compound, space group, method, remark, result
Hg5CrNi2O8, P4/mmm, HSE, doubtful: it includes the strain energy of another functional's geometry, E_f -0.53 eV atom⁻¹
Ba4PbO5, I4/m, MACE-MPA-0 (machine-learned potential), -, G_Hill 34.09 GPa; modulus of elasticity (Hill average) 87.81 GPa; elastic stiffness constant C11 119.5 GPa; elastic stiffness constant C12 45.97 GPa; elastic stiffness constant C13 43.42 GPa; elastic stiffness constant C33 117.0 GPa